DFT results

formula & symmetry & case & method & remark & result \\
\hline
Hg$_{2}$GeTe$_{4}$ & I$\bar{4}$ & -1% isotropic strain within the (100) plane & GAM & - & volume 37.1 A^3/atom \\
Ga$_{2}$Ni$_{3}$Se$_{2}$ & R$\bar{3}$m & - & PET-OMat-S (machine-learned potential) & without LO-TO splitting & highest optical phonon frequency at Γ 358 cm-1 \\